formula  symmetry  system  method  remark  result
PdPt3Si4  Pm  Si-site As (AsSi) (site 1 of 4), 12.5% As substitution  GGA-PBE  -  DOS near E_F (about ±0.4 eV) 0.308 states/eV per atom
Ga3AsSb2  P3m1  -  GGA-PBE  doubtful  DOS near E_F (about ±0.4 eV) 0.054 states/eV per atom
LuB6  Pm-3m  -  SCAN  -  DOS near E_F (about ±0.4 eV) 0.114 states/eV per atom
ordered ZrS1.5Te0.5  P3m1  at a (0001) biaxial strain of +3%, indices referred to the ordered structure's axes  PBE+D3(BJ)  doubtful: the average over energy may be far from the value at the Fermi level itself, and can even change the other way  DOS near E_F (about ±0.4 eV) 0.499 states/eV per atom
CsCl-type HgMn  Pm-3m  neutral Hg-on-Mn antisite defect (HgMn), supercell of 32 atoms  GGA-PBE  -  DOS near E_F (about ±0.4 eV) 0.615 states/eV per atom; spin polarization P close to the Fermi level 2.93 %; M_tot per cell 4.188 μ_B; highest spin moment of any atom 3.875 μ_B
Cd2YSi2  P-3m1  -  GGA-PBEsol  -  DOS near E_F (about ±0.4 eV) 0.361 states/eV per atom
HfTi2CN2  Imm2  Ti-site Sn (SnTi) (site 1 of 2), on 1 of 10 sublattice sites  optB88-vdW  -  DOS near E_F (about ±0.4 eV) 0.344 states/eV per atom
beta-FeB  Pnma  neutral B self-interstitial (B_i), supercell of 32 atoms  GGA-PBE  -  DOS near E_F (about ±0.4 eV) 0.751 states/eV per atom; spin polarization P close to the Fermi level -54.16 %; M_tot per cell 15.72 μ_B; highest spin moment of any atom 1.374 μ_B
AlRu2Mo  Fm-3m  -  optB88-vdW  -  DOS near E_F (about ±0.4 eV) 0.776 states/eV per atom
Zn3MnS4  Pm-3m  -  LDA  doubtful  DOS near E_F (about ±0.4 eV) 0.252 states/eV per atom; spin polarization P close to the Fermi level -24.08 %
Pt2Pd2GeSi3  Pm  Bi substituting for Si (site 3 of 3), under -1.6% of biaxial strain in the (001) plane (on the ordered crystal's own axes), 16.7% Bi  r²SCAN  -  DOS near E_F (about ±0.4 eV) 0.348 states/eV per atom
ordered Hf0.25Ti0.75N  Cmmm  -  revPBE  -  DOS near E_F (about ±0.4 eV) 0.418 states/eV per atom
FeSe  -  free-standing 2D crystal  GGA-PBE  doubtful  DOS near E_F (about ±0.4 eV) 0.727 states/eV per atom
Ni3Si  Pm-3m  -  GGA-PBEsol  doubtful  DOS near E_F (about ±0.4 eV) 0.502 states/eV per atom
AgLi  R-3m  -  GGA-PBE  -  DOS near E_F (about ±0.4 eV) 0.289 states/eV per atom
Cu3Au-type PbPt3  -  neutral Pt vacancy (VPt), supercell of 32 atoms  r²SCAN  -  DOS near E_F (about ±0.4 eV) 0.298 states/eV per atom
L11 PtPd  R-3m  Pb substituting for Pt, 1 in 16  r²SCAN  doubtful  DOS near E_F (about ±0.4 eV) 1.414 states/eV per atom
WTaS3Te  P3m1  -  SCAN  -  DOS near E_F (about ±0.4 eV) 0.379 states/eV per atom
Si4Ge3C  P-43m  -  r²SCAN  -  DOS near E_F (about ±0.4 eV) 0.061 states/eV per atom
Sc4Co7Ge6  Im-3m  neutral Sc-on-Co antisite (6-fold site), 34-atom cell  LDA  -  DOS near E_F (about ±0.4 eV) 0.685 states/eV per atom
Sn3CuO4  P4mm  Sn-site Ag (AgSn) (site 3 of 3), on 1 of 12 sublattice sites  rev-vdW-DF2  -  DOS near E_F (about ±0.4 eV) 0.243 states/eV per atom
Ga6N5P  P3m1  -  GGA-PBEsol  -  DOS near E_F (about ±0.4 eV) 0.059 states/eV per atom
GaInAsSb  R3m  Ga-site Be (BeGa), on 1 of 7 sublattice sites  r²SCAN+rVV10  -  DOS near E_F (about ±0.4 eV) 0.120 states/eV per atom
AlGaSbP  P3m1  -  LAK  -  DOS near E_F (about ±0.4 eV) 0.026 states/eV per atom